First-principles data

Task: estimate the HSE06 on r2SCAN geometries result for an O atom (bonded to 3 In and 1 Ga; 3.54 Å from the defect) at an O vacancy holding one H (charge -1; as H on metal; the missing O was bonded to 2 In and 1 Zn; nearest metals In at 2.0 Å, In at 2.1 Å, Zn at 2.7 Å, Zn at 3.5 Å and In at 3.6 Å) in amorphous InGaZnO4 of low density (5.53 g/cm³) (remark: such values missed their lab check; a learned potential made the glass; it may ionize in a larger cell; metals trap two of the electrons, and in HSE06 such forms are almost never as stable as charge +1).
Answer: quadrupole coupling C_Q of ¹⁷O -2.56 MHz